| compound | symmetry | case | functional | remark | result |
|---|---|---|---|---|---|
| zinc-blende InP | F-43m | P on In's site next to P on In's site, charge -2, C1 symmetry, local vibrational mode: the 8th highest of 10 found about its light atoms, mostly of atoms other than the defect's P and P, in a phonon gap | r2SCAN | further local modes may be missing | fractional contribution to the mode kinetic energy from one P neighbor 2.23 Å from the defect's P 0.03; squared amplitude of the normalized mass-weighted eigenvector on an In atom close to the defect 0.03 |
| cubic Y2O3 | - | substitutional Si impurity at the Y site paired with interstitial O, charge +1, C1 symmetry, local vibrational mode: the 2nd highest of 5, mainly a stretch of O-Si | r2SCAN | - | mode kinetic energy fraction on the defect Si 0.43; fraction of the mode's kinetic energy on an O atom 1.65 Å from the defect's Si (largest fraction among 3 such atoms) 0.38; fraction of the mode's kinetic energy on an O atom 1.65 Å from the defect's Si (2nd largest fraction among 3 such atoms) 0.11; fraction of the mode's kinetic energy on an O atom 1.65 Å from the defect's Si (3rd largest fraction among 3 such atoms) 0.04; angle between ⟨110⟩ and the displacement of the defect Si atom 20 degrees |
| zinc-blende GaAs | F-43m, cubic | C interstitial, charge 0, Cs but nearly C2v symmetry, local vibrational mode: the 2nd highest of 2 | r2SCAN | the ground state's spin is unsure | mode kinetic energy fraction on the defect C 0.92; greater of the fractional contributions to the mode kinetic energy from the 2 Ga neighbours 1.96 Å away from the C of the defect 0.04; fraction of the mode's kinetic energy on a Ga atom 1.96 Å from the defect's C atom (smaller fraction of 2 such atoms) 0.04; angle between ⟨110⟩ and the displacement of the defect C atom 9 degrees |
| sphalerite-type CdTe | - | substitutional Cl impurity at the Te site paired with a H interstitial, charge 0, Cs symmetry, local vibrational mode: the 2nd highest of 4, a bend or wag of H across its bonds to Cd and Cd | r2SCAN | - | mode kinetic energy fraction on the defect H 0.98; mode kinetic energy fraction on the defect Cl 0.02; angle between ⟨100⟩ and the displacement of the defect H atom 3 degrees |
| α-quartz GeO2 | P3121 | vacancy of Ge next to interstitial H, charge -1, C1 symmetry, local vibrational mode: the highest of 5, mainly a stretch of O-H | r2SCAN | - | mode kinetic energy fraction on the defect H 0.93; fraction of the mode's kinetic energy on one O atom 1.02 Å from the defect H atom 0.06; polar angle θ of the displacement relative to c (defect H) 85 degrees |
| alpha-GaN | - | N on the Ga site, charge +3, Cs symmetry, local vibrational mode: the 3rd highest of 6 | r2SCAN | - | E_kin(atom)/E_kin(mode) for N at 1.40 Å from the defect N (larger ratio of 2 such atoms) 0.31; mode KE fraction on an N neighbour at 1.40 Å from the defect N (lower value of 2 such neighbours) 0.30; fraction of the mode's kinetic energy on one N atom 1.31 Å from the defect N atom 0.25; mode kinetic energy fraction on the defect N 0.12 |
| HfZrO4 | Pc | C on O's site next to W on Hf's site, polar orthorhombic phase, Hf and Zr in alternate (001) planes, charge 0, at a 3-fold site of O, C1 symmetry, local vibrational mode: the only one, mainly a stretch of W-C | r2SCAN | - | mode kinetic energy fraction on the defect C 0.93; kinetic energy distribution (KED) fraction for one tungsten atom 1.78 Å from the defect's carbon 0.04 |
| 4H-SiC | - | substitutional Mg impurity at the Si site, 4H polytype, charge 0, C3v symmetry, local vibrational mode: the 2nd highest of 3, mostly of atoms other than the defect's Mg, 2-fold degenerate, in a phonon gap | r2SCAN | - | fractional contribution of a nearby silicon atom to the kinetic energy of the mode (4th highest of 4 such contributions) 0.03 |
| hexagonal La2O3 | P-3m1, trigonal | substitutional Ge impurity at the La site paired with a substitutional N impurity at the O site, charge 0, at a 4-fold site of O, C1 but nearly Cs symmetry, local vibrational mode: the 2nd highest of 2 found about its light atoms, mostly of atoms other than the defect's N | r2SCAN | may lie within the host's longitudinal optical band | fraction of the mode's kinetic energy on one O atom 2.82 Å from the defect N atom 0.45; kinetic energy distribution (KED) fraction for one germanium atom 1.79 Å from the defect's nitrogen 0.08 |
| wurtzite ZnO | P63mc | Cu on Zn's site next to interstitial Li, charge 0, Cs symmetry, local vibrational mode: the 3rd highest of 7 | r2SCAN | - | fraction of the mode's kinetic energy on one O atom 2.13 Å from the defect Li atom 0.52; squared amplitude of the normalized mass-weighted eigenvector on an O atom close to the defect 0.14; mode kinetic energy fraction on the defect Li 0.13; fractional contribution to the mode's kinetic energy from the larger contributor of 2 oxygen atoms 1.85 Å from the defect's lithium 0.03; mode kinetic energy fraction on O at 1.85 Å from the defect Li atom (lower value of 2 such neighbors) 0.02 |
| HfO2 | Pca2_1, orthorhombic | substitutional N impurity at the O site paired with a H interstitial, charge +2, at a 3-fold site of O, C1 symmetry, local vibrational mode: the highest of 4, mainly a stretch of N-H | r2SCAN | - | mode kinetic energy fraction on the defect H 0.94; mode kinetic energy fraction on the defect N 0.06 |
| 2H-MoS2 | - | substitutional N impurity at the S site paired with a S vacancy, 2H polytype, at the measured lattice, charge 0, Cs but nearly C3v symmetry, local vibrational mode: the 2nd highest of 3 | r2SCAN | - | mode kinetic energy fraction on the defect N 0.92; kinetic energy distribution (KED) fraction for one molybdenum atom 1.93 Å from the defect's nitrogen 0.05; polar angle θ of the displacement relative to c (defect N) 87 degrees |
| wurtzite AlN | P6_3mc, hexagonal | substitutional B impurity at the Al site paired with interstitial N, charge +2, Cs symmetry, local vibrational mode: the 4th highest of 5 | r2SCAN | may lie within the host's longitudinal optical band | mode kinetic energy fraction on the defect N 0.48; E_kin(atom)/E_kin(mode) for N at 1.42 Å from the defect N (larger ratio of 2 such atoms) 0.19; mode KE fraction on an N neighbour at 1.42 Å from the defect N (lower value of 2 such neighbours) 0.17; polar angle θ of the displacement relative to c (defect N) 34 degrees |
| 2H-WS2 | P63/mmc | N on S's site next to N on S's site, 2H polytype, at the measured lattice, charge 0, Cs symmetry, local vibrational mode: the 8th highest of 8, mostly of atoms other than the defect's N and N, in a phonon gap | r2SCAN | - | kinetic energy distribution (KED) fraction for one tungsten atom 2.00 Å from the defect's nitrogen 0.20; greater of the fractional contributions to the mode kinetic energy from the 2 W neighbours 2.02 Å away from the N of the defect 0.18; fraction of the mode's kinetic energy on a W atom 2.02 Å from the defect's N atom (smaller fraction of 2 such atoms) 0.18; greater of the fractional contributions to the mode kinetic energy from the 2 W neighbours 2.01 Å away from the N of the defect 0.11; fraction of the mode's kinetic energy on a W atom 2.01 Å from the defect's N atom (smaller fraction of 2 such atoms) 0.11 |
| monoclinic ZrO2 | - | substitutional Si impurity at the Zr site paired with a substitutional Si impurity at the Zr site, charge +1, C1 symmetry, local vibrational mode: the highest of 3, mainly a stretch of O-Si | r2SCAN | - | fraction of the mode's kinetic energy on one O atom 1.64 Å from the defect Si atom 0.49; fraction of the mode's kinetic energy on the defect Si atom that is closer to its nearest O 0.33; fraction of the mode's kinetic energy on one O atom 1.66 Å from the defect Si atom 0.11 |
| diamond-cubic Ge | - | Al substitutional paired with a C substitutional, at the measured lattice, charge -1, C3v symmetry, local vibrational mode: the 3rd highest of 4, 2-fold degenerate | r2SCAN | less sure, as it changed much with one k-point | mode kinetic energy fraction on the defect Al 0.73; mode KE fraction on one Ge at 2.51 Å from defect Al (max. of 3 values) 0.07; 2nd largest fractional contribution to the mode kinetic energy among the 3 Ge neighbours 2.51 Å away from the Al of the defect 0.07; kinetic energy fraction of the mode localised on the 3rd largest contributor of the 3 Ge neighbours at 2.51 Å from the defect Al 0.07 |